Simulation summary

* Cu at the coherent interface of Ir(111) with Ru(0001), one solute atom per 0.77 nm², matched at 1:1 surface cells, rotated by 0°, Ru strained by 0.5% and 0.5%: RPBE (remark: the same calculation in r2SCAN missed its lab check; an idealized interface, with no sites tried inside the Ru; the conductor would break within itself first) change in Griffith work of interfacial separation per solute atom (Rice-Wang, negative if embrittling), solute on the iridium fracture surface -0.33 eV
* Sn substituting for Al at the Σ5 (310)[001] symmetric tilt grain boundary in CsCl-type RhAl, one solute atom per 0.84 nm²: RPBE (remark: not checked against measurements) Rice-Wang ΔW_sep per solute, most favorable free-surface site on either side of the fracture (< 0 embrittling) -0.82 eV
* Ti replacing Mo at the coincidence heterointerface of the tetragonal polymorph of MoSi2, (110) face, and the Ta-terminated (0001) face of WC-prototype TaN, 0.71 nm² of interface per solute atom, surface cell ratio 4:9, relative rotation 0.1°, residual TaN strain 2.8% / 2.5%: GGA-PBEsol (remark: the same calculation in r2SCAN missed its lab check; an idealized interface, with no sites tried inside the TaN; the conductor would break within itself first) change in Griffith work of interfacial separation per solute atom (Rice-Wang, negative if embrittling), solute on the MoSi2 fracture surface -0.40 eV
* Sn on the Si site at the (112)[1-10] symmetric tilt grain boundary in C11b WSi2, one solute per 0.82 nm² of boundary area: r²SCAN (remark: not checked against measurements) Rice-Wang ΔW_sep per solute, most favorable free-surface site on either side of the fracture (< 0 embrittling) -1.48 eV, solute-induced change in work of separation, with the solute at its most stable site on either fracture surface -0.29 J/m², surface segregation energy from a substitutional site in bulk WSi2, solute at its most stable site on either fracture surface (negative if bound) -2.43 eV
* Ta at the Rh(111)/β-Si3N4(0001) coincidence interface, 1.56 nm² of interface per solute atom, surface cell ratio 25:3, relative rotation 30°, residual Si3N4 strain 2% / 2%: GGA-PBEsol (remark: the same calculation in r2SCAN missed its lab check; an idealized interface, with no sites tried inside the Si3N4; the fracture surfaces are metastable; includes a transfer of charge that parted faces wouldn't have) change in Griffith work of interfacial separation per solute atom (Rice-Wang, negative if embrittling), solute on the Si3N4 fracture surface 2.82 eV
* Mn segregant at the N-terminated Ir(111)/WC-type TaN(0001) coincidence interface, 1.02 nm² of interface per solute atom, surface cell ratio 16:13, relative rotation 13.9°, residual TaN strain 2.7% / 2.7%: RPBE (remark: the same calculation in r2SCAN missed its lab check; an idealized interface, with no sites tried inside the TaN; the fracture surfaces are metastable) change in Griffith work of interfacial separation per solute atom (Rice-Wang, negative if embrittling), solute on the TaN fracture surface 0.39 eV
* Ti replacing Sc at the coincidence interface between Al3Sc(111) and Ru(0001), area per solute 0.87 nm², surface cell ratio 3:13, relative rotation 16.1°, residual Ru strain 2.7% / 2.7%: r²SCAN (remark: this method missed its lab check; an idealized interface, with no sites tried inside the Ru; the conductor would break within itself first) change in Griffith work of interfacial separation per solute atom (Rice-Wang, negative if embrittling), solute on the Al3Sc fracture surface 0.09 eV, solute-induced change in the work of separation per unit area, with the solute left on the Al3Sc fracture surface 0.02 J/m²
* Mn substituting for Al at the Σ7 (321)[-111] symmetric tilt grain boundary in CsCl-type NiAl, one solute atom per 0.92 nm²: RPBE (remark: not checked against measurements) Rice-Wang ΔW_sep per solute, most favorable free-surface site on either side of the fracture (< 0 embrittling) 0.19 eV
* Si at the Σ11 (113)[1-10] symmetric tilt grain boundary in bcc W, one solute atom per 1.00 nm²: GGA-PBEsol (remark: only its sign in r2SCAN was checked against measurements) Rice-Wang ΔW_sep per solute, most favorable free-surface site on either side of the fracture (< 0 embrittling) -0.80 eV
* Al-terminated θ-CuAl2(001)/N-terminated TaN(0001) (WC type) coincidence interface with Cl on the Cu site, 1.08 nm² of interface per solute atom, surface cell ratio 3:15, relative rotation 15°, residual TaN strain 0.1% / -3.7%: r²SCAN (remark: this method missed its lab check; an idealized interface, with no sites tried inside the TaN; the fracture surfaces are metastable; may depend strongly on the coverage; the conductor would break within itself first) change in Griffith work of interfacial separation per solute atom (Rice-Wang, negative if embrittling), solute on the CuAl2 fracture surface -1.98 eV, solute-induced change in the work of separation per unit area, with the solute left on the CuAl2 fracture surface -0.29 J/m²
* Cu in place of Al at the Al3Sc(111) / TaN(0001) (WC-type, N-terminated) coincidence interface, 0.87 nm² of interface per solute atom, surface cell ratio 1:4, relative rotation 0°, residual TaN strain -1.6% / -1.6%: RPBE (remark: the same calculation in r2SCAN missed its lab check; an idealized interface, with no sites tried inside the TaN; the conductor would break within itself first; the fracture surfaces are metastable) change in Griffith work of interfacial separation per solute atom (Rice-Wang, negative if embrittling), solute on the Al3Sc fracture surface 0.38 eV
* Cu substituting for Co at the coincidence interface of B20 CoSi(001) with O-terminated α-quartz SiO2(0001), one solute atom per 1.54 nm², matched at 8:7 surface cells, rotated by 0°, SiO2 strained by 2.9% and 1.8%: r²SCAN (remark: this method missed its lab check; an idealized interface, with no sites tried inside the SiO2; the partner has distorted; r2SCAN probably overstates its magnetism; the host has moments that may be an artifact; the interface was relaxed in a higher electronic state; the fracture surfaces are metastable; the conductor would break within itself first; the bare oxygen-rich face may have a lower form) change in Griffith work of interfacial separation per solute atom (Rice-Wang, negative if embrittling), solute on the CoSi fracture surface -0.16 eV, solute-induced change in the work of separation per unit area, with the solute left on the CoSi fracture surface -0.02 J/m²
* P replacing Si at the coincidence heterointerface of the tetragonal polymorph of WSi2, (110) face, and the Ta-terminated (0001) face of WC-prototype TaN, 0.71 nm² of interface per solute atom, surface cell ratio 4:9, relative rotation 0.2°, residual TaN strain 3.1% / 2.3%: r²SCAN (remark: this method missed its lab check; an idealized interface, with no sites tried inside the TaN; the host has moments that may be an artifact; the conductor would break within itself first) change in Griffith work of interfacial separation per solute atom (Rice-Wang, negative if embrittling), solute on the TaN fracture surface -1.45 eV, solute-induced change in the work of separation per unit area, with the solute left on the TaN fracture surface -0.33 J/m²
* S-segregated Mo(110)/wz-AlN(000-1) coincidence interface, N-terminated, 0.84 nm² of interface per solute atom, surface cell ratio 6:5, relative rotation 19.5°, residual AlN strain 1.4% / -0.6%: GGA-PBEsol (remark: the same calculation in r2SCAN missed its lab check; an idealized interface, with no sites tried inside the AlN; includes a transfer of charge that parted faces wouldn't have) change in Griffith work of interfacial separation per solute atom (Rice-Wang, negative if embrittling), solute on the AlN fracture surface -1.43 eV
* S in place of Ir at the IrAl(110) / TaN(0001) (WC-type, Ta-terminated) coincidence interface, 1.14 nm² of interface per solute atom, surface cell ratio 9:16, relative rotation 5.9°, residual TaN strain -0.4% / -4.2%: RPBE (remark: the same calculation in r2SCAN missed its lab check; an idealized interface, with no sites tried inside the TaN; the conductor would break within itself first) change in Griffith work of interfacial separation per solute atom (Rice-Wang, negative if embrittling), solute on the IrAl fracture surface -1.51 eV
* Sn solute at the CSL-matched Cu(111)‖Mo(110) interface, area per solute 1.11 nm², surface cell ratio 10:8, relative rotation 5.3°, residual Mo strain 0.3% / -1.7%: GGA-PBEsol (remark: the same calculation in r2SCAN missed its lab check; an idealized interface, with no sites tried inside the Mo; the conductor would break within itself first) change in Griffith work of interfacial separation per solute atom (Rice-Wang, negative if embrittling), solute on the molybdenum fracture surface -1.12 eV
* θ-CuAl2(001) (Al-terminated)/TiN(001) CSL interface with Co in place of Al, 0.72 nm² of interface per solute atom, surface cell ratio 1:4, relative rotation 0°, residual TiN strain 0.3% / 0.3%: RPBE (remark: the same calculation in r2SCAN missed its lab check; an idealized interface, with no sites tried inside the TiN) change in Griffith work of interfacial separation per solute atom (Rice-Wang, negative if embrittling), solute on the CuAl2 fracture surface 0.64 eV
* Cu substituting for Si at the coincidence interface of Si-terminated CoSi2(111) with bcc Ta(110), one solute atom per 1.22 nm², matched at 5:8 surface cells, rotated by 24.7°, Ta strained by 0.5% and -1.5%: r²SCAN (remark: this method missed its lab check; an idealized interface, with no sites tried inside the Ta; the conductor would break within itself first) change in Griffith work of interfacial separation per solute atom (Rice-Wang, negative if embrittling), solute on the CoSi2 fracture surface 0.27 eV, solute-induced change in the work of separation per unit area, with the solute left on the CoSi2 fracture surface 0.04 J/m²
* interstitial N at the coincidence interface of Pnma NiSi(010) with Ta-terminated WC-type TaN(0001), 1.42 nm² of interface per solute atom, surface cell ratio 5:19, relative rotation 7.4°, residual TaN strain 3.5% / -3%: GGA-PBEsol (remark: the same calculation in r2SCAN missed its lab check; an idealized interface, with no sites tried inside the TaN; the conductor would break within itself first) change in Griffith work of interfacial separation per solute atom (Rice-Wang, negative if embrittling), solute on the NiSi fracture surface 0.26 eV
* Mn substituting for Ni at the coincidence interface of NiAl(110) with Ta-terminated WC-type TaN(0001), one solute atom per 1.51 nm², matched at 13:20 surface cells, rotated by 16.1°, TaN strained by 1.5% and -0.6%: GGA-PBEsol (remark: the same calculation in r2SCAN missed its lab check; an idealized interface, with no sites tried inside the TaN; the conductor would break within itself first) change in Griffith work of interfacial separation per solute atom (Rice-Wang, negative if embrittling), solute on the NiAl fracture surface 0.43 eV
* S replacing Si at the NiSi2(111)/TiN(111) coincidence interface (Si-terminated NiSi2, N-terminated TiN), 0.88 nm² of interface per solute atom, surface cell ratio 7:12, relative rotation 10.9°, residual TiN strain -2.8% / -2.8%: GGA-PBEsol (remark: the same calculation in r2SCAN missed its lab check; an idealized interface, with no sites tried inside the TiN; the fracture surfaces are metastable; the conductor would break within itself first) change in Griffith work of interfacial separation per solute atom (Rice-Wang, negative if embrittling), solute on the NiSi2 fracture surface -1.66 eV
* ruthenium substituted on a Ti site at the CSL interface between C54-type TiSi2(001) and Ta-terminated WC-type TaN(0001), one solute atom per 1.38 nm², matched at 7:19 surface cells, rotated by 4.2°, TaN strained by -1.2% and -1.8%, with a the shortest axis and c the longest: GGA-PBEsol (remark: the same calculation in r2SCAN missed its lab check; an idealized interface, with no sites tried inside the TaN; the conductor would break within itself first) change in Griffith work of interfacial separation per solute atom (Rice-Wang, negative if embrittling), solute on the TaN fracture surface 1.70 eV
* Cl substituting for Ti at the coincidence interface of C54 TiSi2(001) with N-terminated wurtzite AlN(000-1), one solute atom per 0.79 nm², matched at 4:9 surface cells, rotated by 0.1°, AlN strained by 2.5% and 1.9%, with a the shortest axis and c the longest: r²SCAN (remark: this method missed its lab check; an idealized interface, with no sites tried inside the AlN; may depend strongly on the coverage; the conductor would break within itself first; the fracture surfaces are metastable) change in Griffith work of interfacial separation per solute atom (Rice-Wang, negative if embrittling), solute on the TiSi2 fracture surface -4.45 eV, solute-induced change in the work of separation per unit area, with the solute left on the TiSi2 fracture surface -0.91 J/m²
* Zn at a Σ = 13 (510)[001] symmetric tilt GB in face-centred cubic Cu, one solute per 0.98 nm² of boundary area: r²SCAN (remark: only its sign was checked against measurements) Rice-Wang embrittlement energy per solute atom, signed negative for embrittlers and positive for cohesion enhancers, solute not redistributed after cleavage -0.05 eV, segregation-induced change in ideal work of fracture per unit area, solute staying at its as-cleaved site -0.01 J/m²